Formula	Space group	Case	Method	Remark	Result
La₂Te₅	Cmcm, No. 63	r²SCAN geometry, a < c < b setting	PBEsol + Boltzmann transport with a constant relaxation time	the same calculation in r2SCAN missed its lab check on Hall coefficients for a constant mean free path; without dispersion, so weakly bound layers or chains may lie too far apart; the mean Hall coefficient's sign depends on the scattering that is assumed; may not be converged; so anisotropic that a polycrystal's value can lie far from the mean; numerically unsure, as it hardly conducts in one direction	ordinary weak-field Hall coefficient at 295 K (negative if electron-like) (field along a) -1.84 ×10⁻¹⁰ m³/C; ordinary weak-field Hall coefficient at 295 K (negative if electron-like) (field along b) 1.14 ×10⁻¹⁰ m³/C; ordinary weak-field Hall coefficient at 295 K (negative if electron-like) (field along c) -3.37 ×10⁻¹⁰ m³/C; ordinary weak-field Hall coefficient at 295 K (negative if electron-like) (averaged over directions) -1.36 ×10⁻¹⁰ m³/C
amorphous In-Ga-Zn-O (In:Ga:Zn = 1:1:2)	-	O atom (bonded to 2 In and 2 Zn; 3.34 Å from the defect) at interstitial H (charge +1; as a hydroxyl; nearest metals Zn at 2.6 Å, In at 2.6 Å, In at 2.8 Å, Zn at 2.8 Å and Ga at 3.0 Å)	HSE06 on r²SCAN geometries	such values missed their lab check; a learned potential made the glass; the sign means little, as η is near 1	quadrupole coupling C_Q of ¹⁷O -3.86 MHz
amorphous SiO₂ with 4.1 OH/nm²	-	reaction O-[C6H15Si]* + MoO2Cl2 → O-MoOCl2(O[C6H15Si])* at a full inhibitor layer of butyl(dimethylamino)dimethylsilane (bound by SiMe2(nBu)(NMe2) + H* → SiC6H15* + C2H7N; 2.1 per nm²), supercell area of 1.45 nm²	ωB97M-V//r²SCAN+rVV10	not checked against measurements; one patch of a glass that a learned potential made; the slab has a lower form	transition-state energy (relative to the separated reactants) 1.37 eV; activation barrier (from the adsorbed state) 1.94 eV; reaction energy (from the separated reactants to the adsorbed products) -0.42 eV
gaseous InMe2Br	-	name: bromodimethylindium	ωB97M-V without VV10//ωB97X-D3(BJ)	not checked against measurements	mean static electronic polarizability 12.8 Å³
hybrid organosilica glass (SiCOH) with CH₂ substituted for one in four bridging oxygens (simulation cell Si₃₂C₁₆O₄₈H₃₂)	-	reaction Si-O + NH3 → Si-NH2 + H-O of one molecule with one Si-O bond, at the saddle point, for one site chosen for a low-lying TS (bond length 1.62 Å, attacked Si neighbors: 4 O, leaving O neighbors: 2 Si, Si–O–Si angle: 162°)	r²SCAN+rVV10	the glass is a bond-switching model	imaginary wavenumber with the rest of the glass held still 224 cm-1; distance from the attacked Si to the leaving O 2.47 Å; distance from the attacked Si to the molecule's N 1.85 Å; distance from the molecule's N to the transferred H 1.08 Å; distance from the leaving O to the transferred H 1.55 Å
InGaZnO₄ in the amorphous phase	-	O atom (bonded to 2 Ga and 1 Zn; 3.29 Å from the defect) at an O vacancy holding one H (charge -1; as H on metal; the missing O was bonded to 1 Ga and 2 Zn; nearest metals Zn at 1.9 Å, Ga at 2.0 Å, Zn at 2.1 Å, Ga at 2.6 Å and Zn at 2.9 Å)	LAK on r²SCAN geometries	such values missed their lab check; a learned potential made the glass; metals trap two of the electrons, and in HSE06 such forms are almost never as stable as charge +1; includes a lasting rearrangement of the glass	quadrupole coupling C_Q of ¹⁷O 4.61 MHz
freestanding (1̄11)-oriented monoclinic ZrO₂ (P21/c) thin film with a thickness of 6 cation layers	-	2×1 lateral cell, bare surfaces	PBEsol on r²SCAN+rVV10 geometries	not checked against measurements	surface energy (mean of both faces) 1.08 J/m2; energy relative to the bulk monoclinic (P21/c) phase 249.7 meV per cation; magnitude of the difference between its faces' vacuum levels 0.00 eV
Si	Fd3̄m, No. 227	under uniaxial tension along [221], all other stress components relaxed	DFT (r2SCAN)	-	volume change (at 15% tensile strain) 9.3 %; volume change (at 17.5% tensile strain) 10.5 %; volume change (at 20% tensile strain) 11.7 %; volume change (at 22.5% tensile strain) 12.3 %; volume change (at 25% tensile strain) 13.4 %; volume change (at 27.5% tensile strain) 19.0 %
amorphous Si3N4 with 4.3 NH2 and 4.3 NH per nm²	-	reaction N-H* + Hf(OtBu)4 → N-Hf(OtBu)3* + tBuOH (Hf(OtBu)4 = tetrakis(tert-butoxo)hafnium) at a full inhibitor layer of acetylacetone (enol) (bound by Hacac + NH2* → C5H7O2* + NH3; 3.4 per nm²), less one molecule per cell,, 1.16 nm² cell	ωB97M-V//r²SCAN+rVV10	not checked against measurements; its edge-sharing tetrahedra may be unusually reactive; one patch of a glass that a learned potential made; the slab has a lower form	reaction energy (from the separated reactants to the adsorbed products) 2.03 eV; reaction energy (from the separated reactants to the separated products) 1.09 eV
gaseous ZnEt(NMe2)⁺	-	doublet, cation of: (dimethylamido)(ethyl)zinc	ωB97X-D3(BJ)	a structure keeps a stray imaginary mode	Zn-C distance (center to ligand) 1.928 Å; Zn-N distance 1.960 Å; C-Zn-N angle 180 degrees
silicon vacancy on the Pd/Si-terminated (0001) face of Pd₂Si in the Fe₂P structure	-	ideal surface with the energetically preferred termination	DFT-PBEsol	not checked against measurements; the crystal distorts easily, so it may depend on the cell	effective formation energy (against the bulk, stoichiometric crystal at 300 °C) 0.86 eV
diamond (C)	-	v_C-v_C associate, charge +1, spin 1/2, about Cs symmetry, nucleus: C with 3 C at 1.49 to 1.51 Å, 3.1 Å from the atom with the most spin	hybrid DFT (HSE06)	may be spin-contaminated	isotropic ¹³C hyperfine coupling a -65.5 MHz; axial ¹³C hyperfine coupling b (A∥ = a + 2b) -24.3 MHz; net spin on the atom (in its Voronoi cell) -0.242 electrons; net s spin on the atom (in its PAW sphere) -0.014 electrons; net p spin on the atom (in its PAW sphere) -0.139 electrons